First-principles data

r²SCAN predicts that NiSr₂TeO₆ (I4/m, tetragonal) has a net spin moment of 0.00 μB/atom.

r²SCAN predicts that γ′-trinickel aluminide (Pm-3m, cubic) has a net spin moment of 0.23 μB/atom. In the lab, it shows a saturation moment per atom of 0.0563 μB (magnetization measurement).

r²SCAN predicts that columbite-type cadmium metaniobate has a net spin moment of 0.00 μB/atom.

r²SCAN+rVV10 predicts that the barium manganese niobium oxide Ba₂MnNbO₆ (I4/mmm, tetragonal) has a net spin moment of 0.00 μB/atom.

r²SCAN+rVV10 predicts that Cs5Cd2Tl10 (C2/m) has a net spin moment of 0.00 μB/atom.

r²SCAN+U+rVV10 gives iron tetrafluoride (P4₂/mnm, tetragonal) a net spin moment of 0.00 μB/atom.

r²SCAN predicts that ZrTi₃Ni₁₂ intermetallic (Pnnm, orthorhombic) has a net spin moment of 0.00 μB/atom.

r²SCAN+rVV10 gives TaO₂Br₂ (P-1, triclinic) a net spin moment of 0.00 μB/atom.

r²SCAN gives Ba4AgAsTe2 (I4/mmm) a net spin moment of 0.00 μB/atom.

r²SCAN predicts that V₂Ni₃ intermetallic (Immm, orthorhombic) has a net spin moment of 0.00 μB/atom.

GGA-PBE gives DyPt₂Sn intermetallic (P6₃/mmc, hexagonal) (remark: 4f moments left out) a net spin moment of 0.00 μB/atom.

HSE predicts that NaCuO (I4/mmm) has a net spin moment of 0.00 μB/atom.

HSEsol predicts that Ca2AsBr (R-3m) has a net spin moment of 0.00 μB/atom.

GGA-PBE gives Hf2V3Al (P63/mmc) a net spin moment of 0.00 μB/atom.

r²SCAN+U predicts that the rubidium lithium manganese oxide RbLiMnO₃ (P-1, triclinic) has a net spin moment of 0.00 μB/atom.

GGA-PBEsol predicts that the cesium strontium ruthenium arsenide CsSrRu₄As₄ (P4/mmm, tetragonal) has a net spin moment of 0.00 μB/atom.